First-principles data

Ni4NbGe2 [P4_2/mnm] / DFT (r2SCAN) / E_f -0.3 eV per atom
BiAuAg [F-43m] / DFT (r2SCAN) / E_f 0.0 eV per atom